MgCp2 adsorbed on bare GaAs(110) (coverage 0.74 per nm², intact) was studied in r²SCAN+rVV10 (remark: partly dissociated, with a bond stretched by over 18%), where its shortest adsorbate–surface Mg–As distance equals 2.60 Å, its shortest adsorbate–surface C–Ga distance equals 2.18 Å, its largest Mg-C bond length change upon adsorption equals 1.382 Å, its maximum adsorption-induced C–C bond length change equals -0.037 Å and its largest C-H bond length change upon adsorption equals 0.010 Å.